Computed values

atomic O adsorbed on Rh(211) precovered with 7.5 C per nm², 1.07 nm² cell
functional: rev-vdW-DF2
remark: the surface itself rearranges; the search may have missed a lower arrangement of the layer; may include a further rebuilding of the surface
shortest O–Rh bond length between adsorbate and surface: 1.98 Å